diamond-cubic germanium, interstitial germanium (Ge_i), at the measured lattice, charge 0, atom: Ge with 7 Ge at 2.43 to 3.02 Å, part of the defect by r2SCAN meta-GGA -> ground-state Bader charge of Ge 0.00 e, change in Ge Bader charge relative to the perfect crystal 0.00 e